Calculated properties

ωB97M-V//PBE0-D3(BJ) gives the gas-phase reaction Hf(NMe2)4(CO) → Hf(NMe2)4 + CO (remark: not checked against measurements) a BDE at 298 K of 9.4 kJ mol⁻¹, a free energy change ΔG for the reaction at 298 K, 1 bar of -36 kJ mol⁻¹, a free energy change ΔG for the reaction at 500 K, 1 bar of -67 kJ mol⁻¹ and a free energy change ΔG for the reaction at 700 K, 1 bar of -98 kJ mol⁻¹. r2SCAN-D4//PBE0-D3(BJ) predicts that the gas-phase reaction SiH3(NiPr2) → SiH2(NiPr2) + H has a BDE at 298 K of 350.9 kJ mol⁻¹. ωB97M-V//PBE0-D3(BJ) predicts that the gas-phase reaction Sn(NCO)4 → Sn(NCO)3 + NCO (remark: not checked against measurements) has a BDE at 298 K of 347.1 kJ mol⁻¹, a free energy change ΔG for the reaction at 298 K, 1 bar of 302 kJ mol⁻¹, a free energy change ΔG for the reaction at 500 K, 1 bar of 269 kJ mol⁻¹ and a free energy change ΔG for the reaction at 700 K, 1 bar of 237 kJ mol⁻¹. ωB97M-V//PBE0-D3(BJ) gives the gas-phase reaction Sn(acnac)2 → Sn(acnac) + acnac (acnac: 4-methylamino-3-penten-2-onato) (remark: not checked against measurements) a BDE at 298 K of 327.2 kJ mol⁻¹, a free energy change ΔG for the reaction at 298 K, 1 bar of 256 kJ mol⁻¹, a free energy change ΔG for the reaction at 500 K, 1 bar of 208 kJ mol⁻¹ and a free energy change ΔG for the reaction at 700 K, 1 bar of 162 kJ mol⁻¹. ωB97M(2)//PBE0-D3(BJ) gives the gas-phase reaction Ti(OMe)3(SMe) → Ti(OMe)3 + SMe (remark: not checked against measurements) a BDE at 298 K of 284.5 kJ mol⁻¹. r2SCAN-D4//PBE0-D3(BJ) gives the gas-phase reaction AuMe3(C2H4) → AuMe3 + C2H4 (remark: this method missed its lab check) a BDE at 298 K of 81.6 kJ mol⁻¹. ωB97M-V//PBE0-D3(BJ) gives the gas-phase reaction GaCl2(O2CH) → GaCl2 + O2CH (remark: not checked against measurements) a BDE at 298 K of 443.0 kJ mol⁻¹, a free energy change ΔG for the reaction at 298 K, 1 bar of 387 kJ mol⁻¹, a free energy change ΔG for the reaction at 500 K, 1 bar of 348 kJ mol⁻¹ and a free energy change ΔG for the reaction at 700 K, 1 bar of 310 kJ mol⁻¹. PBE0-D3(BJ) predicts that the gas-phase reaction Ge(NMe2)3(OiPr) → Ge(NMe2)3 + OiPr (remark: not checked against measurements) has a BDE at 298 K of 359.2 kJ mol⁻¹ and a reaction entropy at 298 K and 1 bar of 195 J/(mol K). ωB97M(2)//PBE0-D3(BJ) gives the gas-phase reaction ZnEt2(SMe2) → ZnEt2 + Me2S (remark: not checked against measurements) a BDE at 298 K of 28.8 kJ mol⁻¹. CCSD(T)//PBE0-D3(BJ) gives the gas-phase reaction Si(OMe)3(OEt) → Si(OMe)2(OEt) + OMe (remark: not checked against measurements) a BDE at 298 K of 525.8 kJ mol⁻¹. ωB97M(2)//PBE0-D3(BJ) predicts that the gas-phase reaction GaI2 → GaI + I (remark: not checked against measurements) has a BDE at 298 K of 97.2 kJ mol⁻¹. r2SCAN-D4//PBE0-D3(BJ) gives the gas-phase reaction Zr(NMe2)3(OCH2CF3) → Zr(NMe2)3 + OCH2CF3 (remark: not checked against measurements) a BDE at 298 K of 476.6 kJ mol⁻¹. PBE0-D3(BJ) gives the gas-phase reaction AlMeCl2(PMe3) → AlMeCl2 + PMe3 (remark: this method missed its lab check) a BDE at 298 K of 136.8 kJ mol⁻¹ and a reaction entropy at 298 K and 1 bar of 158 J/(mol K). ωB97M(2)//PBE0-D3(BJ) predicts that the gas-phase reaction ScCp2(tBu) → ScCp2 + tBu (remark: not checked against measurements) has a BDE at 298 K of 217.5 kJ mol⁻¹. PBE0-D3(BJ) gives the gas-phase reaction AlMeCl2(thf) → AlMeCl2 + THF (thf: tetrahydrofuran) (remark: this method missed its lab check) a BDE at 298 K of 128.0 kJ mol⁻¹ and a reaction entropy at 298 K and 1 bar of 172 J/(mol K). ωB97M(2)//PBE0-D3(BJ) gives the gas-phase reaction SbH2 → SbH + H a BDE at 298 K of 259.9 kJ mol⁻¹.